First-principles data

When MgMn2F6 in R-3 is calculated with r2SCAN+U, the theoretical energy gap is 3.83 eV.
We ran HSE06 on LaIrH6 in R-3m and found that its theoretical energy gap is 3.31 eV.
When ZrV3S6 in P6322 is calculated with r2SCAN, the theoretical energy gap is 0.00 eV.
We ran HSE06 on CH5BN2S in Pnma and found that its theoretical energy gap is 5.03 eV.
We ran r2SCAN on Ba3Pd2In in P21/c and found that its theoretical energy gap is 0.00 eV.
When PtAuF6 in P-1 is calculated with HSE06, the theoretical energy gap is 2.47 eV.
We ran r2SCAN on La2Pd4Ga3Si in P-4m2 and found that its theoretical energy gap is 0.00 eV.
When KPbPdF6 in Imma is calculated with HSE06, the theoretical energy gap is 3.08 eV.
When MnFe3V2(PO4)6 in P1 is calculated with HSE06, the theoretical energy gap is 3.07 eV.
We ran HSE06 on BaH2SiP4O14 in P-1 and found that its theoretical energy gap is 7.86 eV.
We ran HSE06 on TbZnB5O10 in P21/c (remark: 4f levels left out) and found that its theoretical energy gap is 7.28 eV.
We ran HSE06 on Rb3Bi2Br3Cl6 in P321 and found that its theoretical energy gap is 3.69 eV.